First-principles data

Calculations on Cs1 F6 Hg1 Na2 (space group C2/m) with r2SCAN yield a net magnetization of 0.0 μB/atom.
With r2SCAN, we obtain for Y4MnZn (space group P-1) a net magnetization of 0.0 μB/atom.
Calculations on Y2ScMgC (space group P4/mmm) with r2SCAN yield a net magnetization of 0.1 μB/atom.
Calculations on Al2 Am1 S4 (space group Cccm) with r2SCAN yield a net magnetization of 1.0 μB/atom.
Calculations on Mo1 O6 Sr2 W1 (space group P2$_1$/c) with r2SCAN+U yield a net magnetization of 0.0 μB/atom.
Calculations on Sr12MgZn6 (space group Im-3) with r2SCAN yield a net magnetization of 0.1 μB/atom.
With r2SCAN+rVV10, we obtain for As4 K6 Tc1 (space group P6$_3$mc) a net magnetization of 0.1 μB/atom.
With r2SCAN, we obtain for Co5 Ni4 Pt4 (space group I4/m) a net magnetization of 1.1 μB/atom.
With r2SCAN+U, we obtain for quadruple perovskite LaCu$_3$Fe$_4$O$_{12}$ a net magnetization of 0.0 μB/atom.
With r2SCAN, we obtain for LiV3Co4Sb4 (space group I-42m) a net magnetization of 0.0 μB/atom.
Calculations on Na2 Ni1 O6 Os1 (space group P2$_1$/c) with r2SCAN+U yield a net magnetization of 0.0 μB/atom.
Calculations on Fe2 N4 Sr3 (space group Pnna) with r2SCAN yield a net magnetization of 0.0 μB/atom.
Calculations on Mo1 Ti3 (space group Fm$\bar{3}$m) with r2SCAN yield a net magnetization of 0.7 μB/atom.
With r2SCAN+U, we obtain for Mg1 Na4 Ni4 O10 (space group P1) a net magnetization of 0.1 μB/atom.
With r2SCAN, we obtain for VCo3Al2 (space group P4/mmm) a net magnetization of 0.0 μB/atom.
Calculations on Br8 Fe2 Sb1 (space group C2/m) with r2SCAN+U+rVV10 yield a net magnetization of 0.0 μB/atom.